Computed values

DD-r²SCAN + one-dimensional multiphonon theory with HSE06 coupling gives a complex of Ga incorporated on the Zn sublattice and a Zn vacancy defect in wurtzite ZnO (net magnetization 2 μB (q = +1), 1 μB (q = 0)) (remark: the carrier changes its orbital on the way; from an extrapolated curve; other routes probably dominate; such values missed their lab check badly, and real capture can be far faster) a direct multiphonon-emission cross section for conduction-band electron capture at 300 K, q = +1 of 6.5e-21 cm².
transition-state theory with Eckart tunneling on PW6B95-D3(BJ)//ωB97X-D3(BJ) gives the gas-phase ligand exchange MoOCl3 + Zn(C2H5)2 → MoO(C2H5)Cl2 + Zn(C2H5)Cl (remark: not checked against measurements; a lower saddle may exist; overstated, as the saddle lies below the reactants) a log₁₀ of the rate coefficient in cm³ molecule⁻¹ s⁻¹ at 100 °C in the high-pressure limit of -13.6, a log₁₀ of the rate coefficient in cm³ molecule⁻¹ s⁻¹ at 200 °C in the high-pressure limit of -14.2, a log₁₀ of the rate coefficient in cm³ molecule⁻¹ s⁻¹ at 300 °C in the high-pressure limit of -14.5 and a log₁₀ of the rate coefficient in cm³ molecule⁻¹ s⁻¹ at 400 °C in the high-pressure limit of -14.8.
r²SCAN on r²SCAN+rVV10 geometries gives a free-standing (101) film of 6 cation layers cut from tetragonal (P42/nmc) ZrO2 (indexed on a 3.6 × 3.6 × 5.2 Å cell, bare, doped with 1 Ca for Zr and 1 O vacancy per 45 Å² cell, dopants in the middle layers) (remark: not checked against measurements; the doped film is only metastable; includes a rearrangement of a face) an E_sol(Ca) per Ca, rocksalt CaO absorbed, monoclinic ZrO₂ expelled of 0.091 eV per Ca and an unsigned change in vacuum-level step relative to the undoped film of 0.28 eV.
PBEsol on HSE06 geometries gives a complex of S incorporated on the N sublattice and Ti incorporated on the Al sublattice in wurtzite AlN (space group P6₃mc, No. 186) (charge +1, spin 1/2, about Cs symmetry, nucleus: Al with 4 N at 1.85 to 1.94 Å, 2.72 Å from the atom with the most spin) a Voronoi atomic spin population ρ of 0.009 electrons.
transition-state theory on rev-vdW-DF2 on r²SCAN+rVV10 geometries predicts that one Cl atom on free-standing pristine monolayer 1H-MoS2 (remark: not checked against measurements; bonds of the sheet break open; new bonds form within the sheet; the atom probably desorbs more easily than it passes; rough, by a factor of ten or more; no tunnelling) has a log10 of the jump frequency in s⁻¹ from the landing site over the through-membrane barrier at 25 °C of -117.0 and a log10 of the jump frequency in s⁻¹ from the landing site over the through-membrane barrier at 400 °C of -45.6.
PBEsol on r²SCAN+rVV10 geometries gives a shorted capacitor of polar (Pca21) Hf0.5Zr0.5O2 (111) between Ru(0001) electrodes (6 cation planes thick, ordered alloy, hcp Ru strained to fit the film, abrupt single-domain model, polarization counted from cubic fluorite, with In in place of all the outermost cations and 1/2 O removed for each outermost cation at its top interface, polarized toward the top interface) (remark: not checked against measurements) an out-of-plane electric field in the film (negative when opposite to the polarization) of 6.5 MV/cm.
PBEsol on HSE06 geometries gives Cr incorporated on the Mg sublattice in MgO (space group Fm3̄m, No. 225) (charge 0, spin 2, about D4h symmetry, nucleus: Cr with 6 O at 2.07 to 2.20 Å, part of the defect and with the most spin) (remark: not checked against measurements) a ⁵³Cr quadrupolar coupling constant CQ of -30.2 MHz.
rev-vdW-DF2 predicts that an ordered monolayer of the phosphonic acid C6H7O3P (R-PO(OH)2 → RPO3H* + ½ H2, R = phenyl) on bare Pd(111) surface (coverage 4.36 molecules nm⁻², 2 per surface cell) (remark: r2SCAN+rVV10's magnetism here may be an artefact; without spin, though the layer may be magnetic) has an avg. no. of bonds to substrate of 2.5 per molecule and an average length of the bonds between the molecule's oxygen and surface palladium of 2.23 Å.
GGA-PBEsol predicts that CoSi (space group P2₁3, No. 198) (B20 structure, relaxed shear on (001) along [110]) has a true shear stress τ at γ = 1.4% of 1.82 GPa, a true shear stress τ at γ = 3.5% of 4.53 GPa, a true shear stress τ at γ = 7% of 8.90 GPa, a true shear stress τ at γ = 10.5% of 12.9 GPa, a true shear stress τ at γ = 14% of 16.5 GPa and a true shear stress τ at γ = 17.5% of 19.4 GPa.
optB88-vdW//rev-vdW-DF2 gives SiHI₂ on Si-terminated tetragonal MoSi₂(112) with 4.0 N(CH₃)₂ nm⁻² preadsorbed (surface cell area 1.24 nm²) (remark: the same calculation in rev-vdW-DF2 missed its lab check on clean surfaces; the surface itself rearranges; an adsorbed state may be short-lived) a change in adsorption energy relative to the clean surface (positive = weaker binding) of 1.14 eV.
r²SCAN-D4/SMD//B3LYP-D4 predicts that breaking of the Si–O bond (Si(OH)₂-O in ring Si(OH)₂O(SiH₂O)₃, cluster model of SiO₂) by H₃PO₄ and H₃O⁺ in aqueous solution (3 additional explicit water molecules, 1 M preassociated etchant, associative pathway) (remark: this method missed its lab check) has a ΔGRC relative to isolated reactants (T = 25 °C) of 28.2 kJ mol⁻¹, a Gibbs free energy difference ΔG at 25 °C of transition state 1 (Si-O formation accompanied by H transfer) with respect to the sum of the isolated reactants of 67.1 kJ mol⁻¹, a G_rel of the 1st intermediate (adduct, T = 25 °C, referenced to separated reactants) of 51.7 kJ mol⁻¹, a ΔG(separated reactants → adduct Int2) at 25 °C of 59.7 kJ mol⁻¹, a TS3 free energy relative to infinitely separated reactants (Si–O scission with 2 H transfers, T = 25 °C) of 65.2 kJ mol⁻¹ and a ΔG(separated reactants → product complex) at 25 °C of 34.7 kJ mol⁻¹.
r²SCAN molecular dynamics gives the recoil ejection of ZnCl2 from the surface of reconstructed OH-terminated amorphous InGaZnO₄ surface with 6.9 HCl/nm² added (single 2.843 eV recoil event, entire ZnCl₂ fragment knocked perpendicularly away from the surface, initially held by 2 Zn–Cl bonds with its Zn atom 2.13 Å lower than the highest atom, lateral cell area 1.16 nm², 0 K) (remark: may be off, as the trajectory didn't conserve energy well; a learned potential made the glass) a maximum magnitude of the restoring force acting on the outgoing ZnCl₂ of 1.60 eV/Å, a vertical displacement of ZnCl₂ at maximum force of 0.960 Å, an outgoing polar angle θ_out of ZnCl₂ at the point of escape of 14 °, a translational kinetic energy of ZnCl₂ parallel to the surface at the moment of escape of 0.02 eV, a ro-vibrational KE of ZnCl₂ upon detachment from the surface of 0.30 eV and a substrate kinetic energy as ZnCl₂ escapes from the surface of 0.57 eV.